Calculated properties

formula, system, functional, remark, "Fermi-contact term A_iso for As-75, atom of highest spin density, q = +1 [MHz]"
(V_O + 2H) defect near the interface of Al₂O₃ with the In₀.₅Ga₀.₅As(110) substrate, "0.3 Å inside the amorphous Al₂O₃ layer, measured from interface 1 with the upper (110) face of In₀.₅Ga₀.₅As", HSE06 hybrid DFT, one site in one model; this method missed its lab check, 13.4